DFT results

Mg2RhCoSb2 (C2/c) by r²SCAN -> electronic density of states near the Fermi level (within about 0.4 eV) 0.454 states/eV per atom, electron spin polarization in an energy window around E_F 2.61 %, largest on-site spin moment 1.259 μB